KNa2BN2 (space group I4/mmm); HSE; calculated direct band gap 3.457 eV
KTaF6 (space group R-3m, No. 166); GGA-PBEsol; calculated direct band gap 6.336 eV